Computed values

At the PBE level, BaSrOS (P4/mmm) (remark: without LO-TO splitting) shows a highest optical phonon frequency at Γ of 231 cm-1. At the PBE level, CdZn3O4 (Cm) shows a volume of 13.5 Å3/atom. According to PBE, NbMoCN (P3m1) has a lowest optical-branch frequency at the BZ center (negative for an imaginary mode) of 209.6 cm-1. At the RPBE level, InAlGa2N3P (Pm) ((001) in-plane biaxial strain of -3%) shows a strain-induced change in total energy of 21.31 meV/atom and a mean in-plane normal stress in the tension-positive convention of -7.703 GPa. According to PET-OMat-S (machine-learned potential), SnSi2O6 (C222) has a volume of 16.5 Å3/atom. At the PBE level, PbAl2TiO6 (P4/mmm) (at 10 GPa) shows a dilatation ΔV/V of -4.772 %. At the PBE0@PBE level, LaYAl2O6 (P4/mmm) (5 GPa) shows a computed band gap E_g of 5.64 eV. According to PBE, LuMn4Al8 (I4/mmm) (at 4 GPa) has a volume of 14.0 Å3/atom.